## double perovskite BYNO
r2SCAN shifted to the HSE06 gap results
photon energy hν at the 10 per micron onset of direct absorption: 4.96 eV
α at 589 nm (direct transitions only): 0.00 per μm
ideal PCE at 0.5 μm absorber thickness (direct transitions only): 0.0 %

## VSe2F5 (space group P-1)
r2SCAN+U+rVV10 shifted to the HSE06 gap results
photon energy hν at the 10 per micron onset of direct absorption: 1.00 eV
ideal PCE at 0.5 μm absorber thickness (direct transitions only): 25.0 %

## holmium gallium garnet (Ho3Ga5O12)
r2SCAN shifted to the HSE06 gap results
photon energy hν at the 10 per micron onset of direct absorption: 6.07 eV
α at 589 nm (direct transitions only): 0.00 per μm
ideal PCE at 0.5 μm absorber thickness (direct transitions only): 0.0 %

## Rb6MgCl8 (space group Fm-3m)
r2SCAN+rVV10 shifted to the HSE06 gap results
photon energy hν at the 10 per micron onset of direct absorption: 7.39 eV
α at 589 nm (direct transitions only): 0.00 per μm
ideal PCE at 0.5 μm absorber thickness (direct transitions only): 0.0 %

## Cs3SbO3 (space group P2_13)
r2SCAN+rVV10 shifted to the HSE06 gap results
photon energy hν at the 10 per micron onset of direct absorption: 4.31 eV
α at 589 nm (direct transitions only): 0.00 per μm
ideal PCE at 0.5 μm absorber thickness (direct transitions only): 0.0 %

## Ba2SrReO6 (space group R-3)
r2SCAN shifted to the HSE06 gap results
photon energy hν at the 10 per micron onset of direct absorption: 1.41 eV
ideal PCE at 0.5 μm absorber thickness (direct transitions only): 19.0 %

## Cs2PbMgI6 (space group Fm-3m)
r2SCAN+rVV10 shifted to the HSE06 gap results
photon energy hν at the 10 per micron onset of direct absorption: 3.39 eV
α at 589 nm (direct transitions only): 0.00 per μm
ideal PCE at 0.5 μm absorber thickness (direct transitions only): 2.2 %

## Ra2CdNpO6 (space group Fm-3m)
r2SCAN shifted to the HSE06 gap results
photon energy hν at the 10 per micron onset of direct absorption: 4.56 eV
α at 589 nm (direct transitions only): 0.00 per μm
ideal PCE at 0.5 μm absorber thickness (direct transitions only): 0.0 %